Simulation summary

Crystal  Space group  Method  Energy lowering from the trial's own spin structure to the most stable one found, whether collinear or non-collinear [meV per magnetic atom]  Energy gain of noncollinear order at fixed geometry [meV per magnetic atom]  Energy lowering from the most stable collinear to a non-collinear spin structure [meV per magnetic atom]  Stabilisation energy of non-coplanar magnetic order with respect to the lowest-energy planar or collinear order [meV per magnetic atom]  Energy gain of the most stable spin configuration, collinear or otherwise, over ferromagnetic alignment [meV per magnetic atom]  Magnetization allowing for noncollinear spins [T]
CuSe$_2$O$_5$  C2/c, No. 15  r2SCAN+U+rVV10  0.0  0.0  0.0  0.0  17  0.00
Sr2ScRuO6  P21/c  r2SCAN  2.2  0.0  0.0  0.0  63  0.00